Calculated properties

[a mean-field microkinetic model on rev-vdW-DF2 (worse than guessing on published processes)] thermal ALD of Rh on Rh(100) from Rh(C2H4)2(acac), then O2, doses: 10 Pa for 2 s then 100 Pa for 10 s, with 5 s purges, acac: acetylacetonate (remark: this model missed its lab check; the model has no sink for the precursor's carbon, so any that stays limits growth; no sign that the precursor is stable; saturation is unsure, as dense layers rebuild the surface; rests on which adsorbates are assumed to crowd each other; the precursor may go on decomposing, so the real window may end far lower; the film may be impure): highest temperature of the ALD window (scanned from 50 to 400 °C) = 400 °C
[a mean-field microkinetic model on rev-vdW-DF2 (worse than guessing on published processes)] Ir(hfac)(CO)2/NH3 thermal ALD process for Ir on Ir(211), doses: 10 Pa for 2 s then 100 Pa for 10 s, with 5 s purges, hfac: hexafluoroacetylacetonate (remark: this model missed its lab check; every site acts as a step edge in the model; the precursor already loosens a ligand as it lands; the model has no sink for the precursor's carbon, so any that stays limits growth; no sign that the precursor is stable; the precursor may go on decomposing, so the real window may end far lower; the film may be impure): highest temperature of the ALD window (scanned from 50 to 400 °C) = 400 °C